SevenNet-0 (machine-learned potential) gives Al4CuRu(1 0 0) surface (space group P4/nmm) (8.3 Å film) a γ_surf of 1.04 J m⁻².